Calculated properties

Calculations on a slab model of the orthorhombic Pca21 ZrO2 (001) surface (free-standing, 8 cation layers) (polar axis: c, substitution: O → 2 F, substitutions per face per cell: 2, cell area: 27 Å², face labels: by as-cut polarization) with r²SCAN on r²SCAN+rVV10 geometries (remark: not checked against measurements; the film left that phase as it relaxed, and what it became depends on the search; rough, as the bare film leaves this phase) yield an energy change from the bare film (per O replaced by 2 F, taking up HF and giving off H2O, negative if favorable) of -2.583 eV.
With r²SCAN on r²SCAN+rVV10 geometries, we obtain for a C atom (in CH3; bonded to 3 H, and to Si of the surface) of reacted AlMe2(OiPr) (split into C4H10AlO (on Co and Si) and CH3 (on Si)) on pristine CoSi2(111) terminated by a complete Si–Co–Si triple layer (0.91 nm⁻² coverage) (remark: other products may be lower) a Bader charge of C (ground state) of -0.71 e, a Bader charge of C (with the core hole, counting its charge) of -1.37 e and an adsorbate's gain of Bader electrons with the core hole (which overstates the charge transfer) of 0.43.
Calculations on the reaction HCOOH → CH2O2(CH3)* (in which the surface's Si-C bond parts, with what it took from the surface in brackets) on methylated a-SiO2 slab modeling SiOCH, bearing 2.8 Si-CH3 groups and 1.4 OH groups per nm² (1.45 nm² periodic slab model) with HSE06-D3(BJ)//r²SCAN+rVV10 (remark: not checked against measurements; one patch of a glass that a learned potential made; the slab may have a lower form) yield a reaction energy (from the separated reactants to the adsorbed products) of -1.15 eV.
With rev-vdW-DF2, we obtain for adsorbed SiCl3 on Mo(111) (remark: some starts fell apart, so it may be short-lived) a net Bader charge on the adsorbate of -0.71 e, a work function change on adsorption (one adsorbate per 1.2 nm²) of 0.08 eV and a highest harmonic wavenumber of the adsorbate of 420 cm-1.
Calculations on an O atom (bonded to 2 Ga and 2 Zn at 1.87 to 2.24 Å) in amorphous-phase InGaZnO4 (quenched sample no. 6, free of defects) with r²SCAN (remark: such values missed their lab check; a learned potential made the glass) yield a quadrupole coupling C_Q of ¹⁷O of -2.93 MHz and a field-gradient asymmetry η of 0.28.
Calculations on the gas-phase reaction Al(hfac)Cl2 → Al(hfac)Cl + Cl (hfac: hexafluoroacetylacetonate) with a collision-limit estimate on PBE0-D3(BJ) with Lindemann falloff (remark: not checked against measurements) yield a log10 of an upper bound on the rate constant in s⁻¹ (300 °C, in 100 Pa of N2) of -22.5.
Calculations on the reaction CH3NH* → CH2NH* + H* on Hf/N-terminated HfN(100) with RPBE//rev-vdW-DF2 (remark: the program warned about an electronic state) yield an activation barrier from the adsorbed reactant of 0.83 eV.
With HSE06 on r²SCAN+rVV10 geometries, we obtain for calcium-doped ZrO2, antipolar orthorhombic phase (Pbca), 3.12% of cation sites doped, 1.56% of oxygen sites vacant as compensation (epitaxial constraint: polar phase (001), biaxial strain +1%, orientation of lowest energy for this phase, 1 SQS, Zr31CaO63) (remark: not checked against measurements) an energy relative to the polar Pca21 film of -9.3 meV per formula unit.
With r²SCAN+rVV10, we obtain for one Kr atom in low-k organosilicate glass (SiCOH) with a 2:3 CH3:Si ratio (Si27C18O45H54 supercell) (at the migration bottleneck of one glass model, centred 1.54 Å from the nearest atom before gas insertion, tightest contact 2.74 Å from guest Kr to host H) (remark: the glass is a bond-switching model) a length of the hop over the barrier of 8.3 Å, a largest net move of an atom of the glass in the hop over the barrier of 2.1 Å, a barrier of that single hop from its shallower side (at coarser settings) of 0.83 eV and a barrier of that single hop from its deeper side (at coarser settings) of 0.91 eV.
Calculations on an O atom (bonded to 1 In and 2 Ga; 3.77 Å from the defect) at interstitial H (charge -1; as H on metal; nearest metals Zn at 1.7 Å, Zn at 1.7 Å, In at 2.7 Å, In at 3.2 Å and Zn at 3.4 Å) in amorphous In-Ga-Zn-O (In:Ga:Zn = 2:1:2) with LAK on r²SCAN geometries (remark: such values missed their lab check; a learned potential made the glass; usually not the lowest form at this charge) yield a quadrupole coupling C_Q of ¹⁷O of 3.44 MHz.
Calculations on the reaction PH3(g) → PH2* + H* (dissociative adsorption) at the two atoms of one dimer (bare Ge and bare Ge) on otherwise bare Si(001)-2×1 surface with a full top layer of Ge atoms (2.36 nm² simulation cell) with transition-state theory on rev-vdW-DF2//r²SCAN+rVV10 (remark: r2SCAN+rVV10 missed its lab check on barriers) yield a log10 of the rate of crossing the barrier in s⁻¹ (from the gas at 1 Torr, per free site, 400 °C) of 1.9, a log10 of the rate of crossing the barrier in s⁻¹ (from the gas at 1 Torr, per free site, 600 °C) of 2.0, a log10 of the rate of crossing the barrier in s⁻¹ (from the gas at 1 Torr, per free site, 800 °C) of 2.2, a log10 of the rate of crossing the barrier in s⁻¹ (from the gas at 1 Torr, per free site, 1000 °C) of 2.3, a log10 of the rate constant of crossing the barrier in s⁻¹ (from the adsorbed state, 400 °C) of 6.2 and a log10 of the rate constant of crossing the barrier in s⁻¹ (from the adsorbed state, 600 °C) of 7.6.
Calculations on *CH2CHCCH2 → *CH2CCHCH + *H over Ru(10-15) with r²SCAN+rVV10//rev-vdW-DF2 (remark: the same calculation in rev-vdW-DF2 missed its lab check) yield an activation barrier from the adsorbed reactant of 0.28 eV.
With r²SCAN+rVV10, we obtain for a free-standing (001) slab of tetragonal (P42/nmc) HfO2 with 8 cation layers (indices referred to a 3.6 × 3.6 × 5.2 Å cell, in-plane lattice parameters optimized, as-cut areas used, clean surfaces) (remark: not checked against measurements; the film left that phase as it relaxed, and what it became depends on the search) a mean bond length in cation layer 1 (counted from the surface, mean of both faces) of 2.064 Å, a mean bond length in cation layer 2 (counted from the surface, mean of both faces) of 2.113 Å, a mean bond length in cation layer 3 (counted from the surface, mean of both faces) of 2.126 Å and a mean bond length in cation layer 4 (counted from the surface, mean of both faces) of 2.125 Å.
Calculations on Ru2 cluster on freestanding monolayer MoS2 with one in 16 top S atoms missing (before reaction with the surface) with rev-vdW-DF2 (remark: the same calculation in r2SCAN+rVV10 missed its lab check; only one of the forms has an atom in the vacancy; the heaped form may be barely stable, or a saddle) yield an energy of the heaped or upright form less the flat-lying form of 3.26 eV.
With r²SCAN-D4/SMD//B3LYP-D4 with no outer waters, we obtain for the aqueous conversion of [Si(C4H4O5)(OH)2(H2O)] (trigonal bipyramidal, singlet, ligand bound by 1 alcohol O and 1 carboxyl O, protonated at carboxyl O) to [Si(C4H5O5)(OH)3] (tetrahedral, singlet, ligand bound by 1 alcohol O, protonated at carboxyl O ×2) (balanced by liquid water; ligand, in any protonation state: L-malate) (remark: not checked against measurements) a standard Gibbs energy change at 25 °C of -11.3 kJ/mol.
With HISS, we obtain for a vacancy of B in cubic BAs [F-43m] (net spin 3 μB at charge 0 and 2 μB at charge -1) (remark: the spin is unsure; this method missed its lab check) a transition level above valence band (0/-1) of 0.97 eV and a transition level below conduction band (0/-1) of 1.18 eV.
With PBEsol on r²SCAN+rVV10 geometries, we obtain for a free-standing (101) film of 6 cation layers cut from rutile (P42/mnm) TiO2 (2×1 cell, with 7 H2O taken up on each face per 50 Å² cell) (remark: not checked against measurements; some molecules are loosely bound and turn easily; sensitive to the arrangement of H) a magnitude of the difference between its faces' vacuum levels of 0.11 eV.
Calculations on decomposition of surface-bound RuF4 to RuF3* and F* on Ru/Si-terminated CsCl-type RuSi (110) with optB88-vdW//rev-vdW-DF2 (remark: the same calculation in rev-vdW-DF2 missed its lab check; the barrier may be too low, as DFT didn't follow the whole path; the barrier may be far too high, as the path may not begin at the reactant's lowest pose) yield an activation barrier from the adsorbed reactant of 0.92 eV.
Calculations on a Ga dangling bond (two As and one O neighbours) near the interface of Al2O3 on Ga-terminated GaAs(001) (0.8 Å into the GaAs from interface 1, the upper cation-terminated (001) face of GaAs against Al2O3, total charge 0, reaction: Ga-H + H′2 → Ga-H′ + HH′) with r²SCAN+rVV10 (remark: one path at one site in one model; a doubtful saddle; no saddle lies above both ends; not checked against measurements) yield an energy of the transition state relative to the neutral passivated site alone and H2 in the gas of 1.57 eV.
Calculations on gaseous SiCl3OCH3 with ωB97X-D3(BJ) yield a dipole moment of 2.01 D.
Calculations on a T-phase (P4mm) BaTiO3 (001) layer between two grounded Ag (001) contacts (16 cation planes thick, ending in TiO2 below and BaO above, fcc Ag strained to fit the film, abrupt single-domain model, polarized toward the top interface) with PBEsol with a finer k-mesh on r²SCAN+rVV10 geometries (remark: the same calculation in HSE06 missed its lab check; carriers spilled into the film in r2SCAN+rVV10, so barriers and fields reflect a pinned band edge, not the interface) yield an electron barrier (interface that the polarization points away from) of -0.03 eV, an electron barrier (interface that the polarization points toward) of -0.03 eV, a hole barrier (interface that the polarization points away from) of 1.86 eV and a hole barrier (interface that the polarization points toward) of 1.85 eV.
With r²SCAN, we obtain for crystalline SiGe (F-43m) containing 6.25 Ga_Ge impurities per hundred Ge sites (1.5×10²¹ cm⁻³) (chemically ordered alloy, periodic neutral impurities, r2SCAN lattice of the undoped host, spin-orbit coupling neglected) (remark: not checked against measurements) a Fermi level below the valence band edge (undoped host with as many holes in jellium) of 0.448 eV.
Calculations on chlorine substituting for oxygen in amorphous indium gallium zinc oxide (In:Ga:Zn = 2:3:1) (on O site, pre-defect bond distances to Ga/In/In = 1.83/2.01/2.33 Å) with HSE06 (relaxed in HSE06) (remark: a learned potential made the glass; not checked against measurements; one site in one model) yield a reaction energy of filling the O vacancy (negative if favourable) (from ½Cl2, charge 0 when empty and +1 when filled, Fermi level at the conduction band minimum) of -0.20 eV and a reaction energy of filling the O vacancy (negative if favourable) (from ½Cl2, charge +2 when empty and +1 when filled, Fermi level at the conduction band minimum) of -2.14 eV.
With r²SCAN-D4/SMD//B3LYP-D4, we obtain for the breaking of the Si-N bond by F⁻(aq) in silicon nitride modeled as the cluster Si(OH)3-NHSiF3 (microsolvated by 3 extra waters, 1 mol/L etchant, associative route) (remark: this method missed its lab check; the change with temperature is unreliable; ωB97M-V's Si-N barriers are far below those from measured etch rates) a log10 of the Eyring rate per bond in s⁻¹ (80 °C, 1 mol/L of etchant) of 1.5.
Calculations on the band of the symmetric C-H stretch of CH3 bonded to Al (2 modes per cell) at the reacting site after the step Si-H* + AlMe3 → Si-AlMe2* + CH4 on H-terminated Si(100)-(2×1) (one H per dimer atom) (slab model with a cell area of 1.2 nm²) with r²SCAN+rVV10 (remark: the product may have lower forms) yield a harmonic wavenumber of the band's lowest mode of 2989 cm-1 and a harmonic wavenumber of the band's highest mode of 2994 cm-1.
With DD-PBE0 on HSE06 geometries, we obtain for the H_i–V_C center in 4H-SiC (4H polytype, charge 0, spin 1/2, on the quasi-cubic site of C, about Cs symmetry, nucleus: Si with 4 C at 1.88 to 1.90 Å, 3.14 Å from the atom with the most spin) a net spin on the atom (in its Voronoi cell) of 0.006 electrons.
With HSE06 on r²SCAN+rVV10 geometries, we obtain for Be in place of Al at the 180° domain wall on (11-20) in wurtzite AlN (the armchair inversion boundary, charge -1, one defect per 107 Å² of wall, wall moving held flat) (remark: not checked against measurements) a barrier for the same area of wall without the defect of 2.017 eV.
With r²SCAN+rVV10, we obtain for H2 adsorbed on a full inhibitor layer of acetylacetone (enol) (bound by Hacac + OH* → C5H7O2* + H2O; 2.8 per nm²) on Cu2O(100) with 5.6 bridging OH/nm² (model of native copper oxide) (1.43 nm² periodic slab model) a change in the cell's dipole moment on adsorption (positive if its positive end points outward) of 0.00 e Å, a zero-point correction to the adsorption energy of 0.04 eV and a harmonic entropy of adsorption (250 °C, 1 bar) of -61 J/(mol K).
With transition-state theory with Eckart tunneling on PW6B95-D3(BJ)//ωB97X-D3(BJ), we obtain for TiBr4 + N2H4 → Ti(NH2NH)Br3 + HBr (gas-phase protonolysis) (remark: the same calculation in ωB97M-V missed its lab check on rates; one step's saddle wasn't found in DFT) a log10 of the rate constant in cm³ molecule⁻¹ s⁻¹ (100 °C, high-pressure limit) of -13.5, a log10 of the rate constant in cm³ molecule⁻¹ s⁻¹ (200 °C, high-pressure limit) of -13.6, a log10 of the rate constant in cm³ molecule⁻¹ s⁻¹ (300 °C, high-pressure limit) of -13.6 and a log10 of the rate constant in cm³ molecule⁻¹ s⁻¹ (400 °C, high-pressure limit) of -13.6.
With collision-limit rate theory on PW6B95-D3(BJ)//ωB97X-D3(BJ), we obtain for the vapor-phase conversion of MoI4 and AlCl3 into MoClI3 and AlCl2I by exchange of ligands (remark: not checked against measurements; no saddle was found, and the real rate may be far lower) a log10 of an upper bound on the rate constant in cm³ molecule⁻¹ s⁻¹ (100 °C, high-pressure limit) of -11.5, a log10 of an upper bound on the rate constant in cm³ molecule⁻¹ s⁻¹ (200 °C, high-pressure limit) of -10.8, a log10 of an upper bound on the rate constant in cm³ molecule⁻¹ s⁻¹ (300 °C, high-pressure limit) of -10.4 and a log10 of an upper bound on the rate constant in cm³ molecule⁻¹ s⁻¹ (400 °C, high-pressure limit) of -10.1.
Calculations on the splitting of CH2CCCCH2* into CH2CC* and CH2C* on the scandium/silicon-terminated (010) face of ScSi (c the shortest axis, b the longest) with r²SCAN+rVV10//rev-vdW-DF2 (remark: not checked against measurements) yield a reaction energy (each species adsorbed separately) of 0.29 eV.
With r²SCAN, we obtain for P at the Ir(111)/β-Si3N4(0001) coincidence interface (solute occupying the most compressed Ir site, one per 1.60 nm², surface cells matched 25:3, rotated by 30°, Si3N4 strained 3.2% and 3.2%) (remark: not checked against measurements; an idealized interface, with no sites tried inside the Si3N4) a segregation energy from a substitutional site in bulk Ir (negative if bound) of -1.65 eV.